Calculations on Be3Hf on amorphous Al2O3 with r²SCAN (remark: a learned potential made the glass) yield a work function of the metal surface exposed by separating the interface of 3.73 eV and an unrelaxed work of separation of 2.96 J/m^2.